First-principles data

| formula | system | functional | remark | reaction enthalpy at 298 K [kJ/mol] |
|---|---|---|---|---|
| gas-phase reaction Al(CH3CH(CH3)O)(CH3)2 + SiH(OSiH3)3 → Al(Si(OSiH3)3)(CH3CH(CH3)O)(CH3) + CH4 | second reactant: a molecular model of a hydride; surface modeled: silica | PBE0-D3(BJ)//ωB97X-D3(BJ) | not checked against measurements | -4.1 |
| gas-phase reaction WO2Cl → WO2 + Cl | - | optB88-vdW//PBE0-D3(BJ) | - | 454.1 |
| gas-phase reaction Ru(C2H5)Cp(CO)2 + Si(NH2)4 → Ru(NHSi(NH2)3)Cp(CO)2 + C2H6 | second reactant: a molecular model of an amino group; surface modeled: silicon nitride | PBE0-D3(BJ)//ωB97X-D3(BJ) | not checked against measurements | 19.0 |
| gas-phase reaction BMe2(vinyl) → BHMe2 + C2H2 | - | CCSD(T)//PBE0-D3(BJ) | not checked against measurements | 192.7 |